First-principles data

PBEsol+DMFT predicts that Y2Co3Ru3Ni4 (P6/mmm) (2 + 2 superlattice) has a computed band gap of 0.00 eV.